CaAu₂O₄ [I4₁/a, tetragonal] by r2SCAN -> magnitude of the O quadrupole coupling constant 8.85 MHz, maximum oxygen nuclear quadrupole resonance (NQR) frequency 2.51 MHz
ZrV₃O₉ [Cc, monoclinic] by r2SCAN+U -> normalized volume derivative of the magnetic moment, (V/M)(dM/dV) 0.15, K 33.8 GPa
Nb2AuAl [I4/mmm] by r2SCAN -> ε1 at 633 nm 3.5, optical dielectric constant (imaginary part, 633 nm) 26
Ti₂MoIr [P4/mmm, tetragonal] by r2SCAN -> ε2^inter(3 eV) 21, ε2^inter(5 eV) 14
Y₆CuSb₂ [P6̄2m, hexagonal] by r2SCAN+rVV10 -> net magnetic moment μ 0.59 μ_B/atom
Cs₂PuI₄Br₂ [C2/m, monoclinic] by r2SCAN+U -> per-atom electron population of the occupied Cs(5p) states 6.0, cesium 5p band centre (filled states only, valence band top at zero) -7.30 eV, per-atom electron population of the occupied Pu(6d) states 2.4, per-atom electron population of the occupied Pu(5f) states 5.0, plutonium 5f band centre (filled states only, valence band top at zero) -1.94 eV, per-atom electron population of the occupied I(5p) states 5.3
Sr₂CePaP₄ [P2/m, monoclinic] by HSE06 -> maximum absolute local magnetic moment on Ce (atomic-sphere integration) 0.98 μB
Sr₄Ca₃Zn₂ [C2/m, monoclinic] by r2SCAN -> stiffness coefficient c44 3.8 GPa, stiffness coefficient c55 6.1 GPa, stiffness coefficient c66 14.1 GPa, stiffness coefficient c15 -0.1 GPa, stiffness coefficient c25 0.0 GPa, stiffness coefficient c35 1.6 GPa
Sc₃Zr [P6₃/mmc, hexagonal] by r2SCAN -> magnitude of the Zr quadrupole coupling constant 8.74 MHz, maximum zirconium nuclear quadrupole resonance (NQR) frequency 2.62 MHz
NaCaTmBr₆ [P3̄1c, trigonal] by r2SCAN+rVV10 shifted to the HSE06 gap -> static refractive index n(0) 1.79, ε∞ 3.22, refractive index at 589 nm 1.83, birefringence Δn at long wavelengths 0.014, birefringence at a wavelength of 589 nm 0.015, constringence 33
BaPdAlSi₂ [I4̄m2, tetragonal] by r2SCAN -> interband ε2 averaged over 800–2500 nm 17
VW₄O₁₂ [Fmmm, orthorhombic] by r2SCAN+U -> normalized volume derivative of the magnetic moment, (V/M)(dM/dV) 0.64, K 170 GPa
TiV₃O₉ [Cc, monoclinic] by HSE06 -> maximum absolute local magnetic moment on V (atomic-sphere integration) 0.63 μB
ZrTiZnN [Cmcm] by r2SCAN -> stiffness coefficient c44 97.3 GPa, stiffness coefficient c55 112 GPa, stiffness coefficient c66 121 GPa
AgInBi [F4̄3m, cubic] by r2SCAN+rVV10 -> Ag 4d PDOS at EF (states/eV/Ag atom) 0.078, In 5s PDOS at EF (states/eV/In atom) 0.23, In 5p PDOS at EF (states/eV/In atom) 0.36, Bi 6s PDOS at EF (states/eV/Bi atom) 0.066, Bi 6p PDOS at EF (states/eV/Bi atom) 0.58
KIn₂PuCl₆ [R3, rhombohedral] by HSE06 -> calculated smallest valence-to-conduction band separation at the same k-point 3.48 eV
K2Mn(CO3)2 [R-3m] by r2SCAN+U -> spacing between the uppermost valence band and the next one of like spin 0.30 eV
VWMo [I4mm, tetragonal] by r2SCAN -> ε1 at 633 nm -0.59, optical dielectric constant (imaginary part, 633 nm) 26
SrNb₄O₆ [P4/mmm, tetragonal] by r2SCAN -> interband ε2 averaged over 800–2500 nm 7.7
ScHfPdAu [F-43m] by r2SCAN -> reflectance at a wavelength of 450 nm 23 %, reflectance at a wavelength of 550 nm 43 %, reflectance at a wavelength of 633 nm 57 %, reflectance at a wavelength of 650 nm 58 %
Hf4Fe3Ni [Pmmm] by r2SCAN -> Fe-projected spin moment magnitude from a calculation with spin-orbit coupling 1.20 μB, Ni-projected spin moment magnitude from a calculation with spin-orbit coupling 0.48 μB, total spin magnetic moment with spin-orbit coupling 1.96 μB per formula unit
AcI₂Cl [Cmcm, orthorhombic] by r2SCAN+rVV10 -> in-plane conduction-band effective mass 1.1 m₀, electron effective mass mn* (density of states) 1.1 m₀, effective density of states for electrons at room temperature 2.9e+19 per cm³, energy offset of the second conduction band from the first 0.16 eV, effective hole mass 2.1 m₀, hole mass mh along the layers 2.1 m₀
La₃NbO₇ [Cmcm, orthorhombic] by HSE06 -> calculated E_gap 4.35 eV; vs experimental value: La3NbO7 (phase not stated): band gap = 3.9 eV (powder)
thallium(III) iodate (Tl(IO₃)₃) [R3̄, rhombohedral] by r2SCAN+rVV10 -> stiffness coefficient c11 71.0 GPa, stiffness coefficient c12 35.5 GPa, stiffness coefficient c13 26.5 GPa, stiffness coefficient c33 47.2 GPa, stiffness coefficient c44 21.9 GPa, stiffness coefficient c14 -4.8 GPa
Ag₁₃Sb₂ [P1̄, triclinic] by r2SCAN -> formation energy 0.03 eV per atom
CsK2VSe4 [I-42m] by r2SCAN+rVV10 -> E above hull 96 meV per atom, atomization energy per atom 3.48 eV per atom, mass per unit volume 3.32 g/cm³
La4Ni2In3 [P2/m] by r2SCAN -> La 5d PDOS at EF (states/eV/La atom) 0.91, La 4f PDOS at EF (states/eV/La atom) 0.11, Ni 3d PDOS at EF (states/eV/Ni atom) 0.23, In 5s PDOS at EF (states/eV/In atom) 0.035, In 5p PDOS at EF (states/eV/In atom) 0.51
In₅As₃Se₃ [Pmm2, orthorhombic] by r2SCAN+rVV10 -> average Bader volume of In 22.5 Å³, average Bader volume of As 32.3 Å³, average Bader volume of Se 36.7 Å³
Ni₃Pt₂Ga₈ [Cmmm, orthorhombic] by r2SCAN -> ε1 at 633 nm -6.3, optical dielectric constant (imaginary part, 633 nm) 11
Rb₂SeBr₄Cl₂ [I4/mmm, tetragonal] by r2SCAN+rVV10 -> electric field gradient Vzz at Rb -0.39 ×10²¹ V/m², η of the EFG at Rb 0.00, magnitude of the Rb quadrupole coupling constant 1.26 MHz, maximum rubidium nuclear quadrupole resonance (NQR) frequency 0.629 MHz, electric field gradient Vzz at Se 7.81 ×10²¹ V/m², η of the EFG at Se 0.00
Rb₂PdBi₂ [Cmcm, orthorhombic] by r2SCAN+rVV10 shifted to the HSE06 gap -> static refractive index n(0) 3.46, ε∞ 12.0, refractive index at 589 nm 3.06, birefringence Δn at long wavelengths 0.769, birefringence at a wavelength of 589 nm 0.737, direct absorption onset at α = 1 μm⁻¹ 1.06 eV
Sr2CuAsP [Pmmn] by r2SCAN+rVV10 -> calculated E_gap 0.00 eV